Simulation summary

Crystal & Space group & Theory & Remark & Energy of mixing from ZnZr2NiIn and ZnZr2PdIn in the Cmmm structure [meV/atom] \\
\hline
orthorhombic Zn2Zr4NiPdIn2 & Amm2, no. 38 & SCAN & doubtful: it includes the strain energy of another functional's geometry & 2.495 \\